| compound | symmetry | system | theory | theoretical max. energy gap near E_F [eV] | theoretical electronic gap between occupied and empty levels [eV] | measured |
|---|---|---|---|---|---|---|
| ordered WS₁.₂₅Se₀.₇₅ | P3m1 | - | HSE06@PBE | 0.931 | 0.931 | - |
| LiAgTaNbO₆ | C2 | - | DFT (LDA) | 2.238 | 2.238 | - |
| 2H-SiC | P6₃mc | neutral C(Si) defect, -0.75% biaxial strain in the (0001) plane, 36-atom supercell | HSE06@PBE | 3.087 | 3.087 | undoped SiC (2H, P63mc): band gap = 3.3 eV (298 K, indirect, approximate) |
| diamond (C) | - | B(C) defect, on 1 of 32 sublattice sites | AM05 | 3.972 | 0.000 | undoped C (diamond, Fd-3m): band gap = 5.4 eV (0 K) |